We ran PBEsol on ZrS2 in P21/c (+1.6% biaxial strain in the (010) plane) and found that its electron effective mass is 0.55 m0.

When tetragonal ordered Hf0.25Zr0.75O2 in P-4m2 (+0.8% isotropic strain within the (001) plane) is calculated with PBE, the electron effective mass is 0.85 m0.

We ran PBE+D3(BJ) on trigonal ordered SnS0.5Se1.5 in P3m1 and found that its average volume per atom is 24.7 Å3/atom.

When matlockite-type SrFCl is calculated with LDA (VWN), the harmonic average of the effective mass of holes over crystal directions is 1.415 m0.

We ran PBEsol on hexagonal Re3N in P-6m2 (+2% isotropic strain within the (11-20) plane) and found that its E_strain is 24.48 meV per atom and its half-trace of the in-plane stress tensor (compression negative) is 15.91 GPa.

When CuScO2 (phase not stated) is measured, the optical gap is 3.3 eV. When rhombohedral CuScO2 in R3m is calculated with HSE06, the theoretical electronic band gap is 1.25 eV.

We ran LDA on monoclinic ordered In0.75Ga0.25N in Pm ([001]–[010] shear strain: +1.5%) and found that its E_strain is 0.644 meV per atom and its shear component of the stress tensor is 0.961 GPa.

We ran MACE-MPA-0 (machine-learned potential) on monoclinic Pt4Pd in C2/m (-0.5% isotropic strain within the (001) plane) and found that its average volume per atom is 15.6 Å3/atom.

When orthorhombic AlB3P4 in Imm2 is calculated with PBE+D3(BJ), the average volume per atom is 16.8 Å3/atom.

When monoclinic WHf2VO8 in Pm (fixed WTi2VO8 cell) is calculated with PBEsol, the mean distance to the closest neighbouring atom is 1.929 angstrom and the mean distance d_avg of the 6 nearest atoms from the Hf site is 2.012 angstrom.

When trigonal Co4V2O9 in P-3c1 is calculated with PBE+U, the maximum spin magnetic moment on a single atom is 2.670 μ_B.

We ran r2SCAN on orthorhombic ordered SrHf0.5Ti0.5O3 in Amm2 and found that its average volume per atom is 13.1 Å3/atom.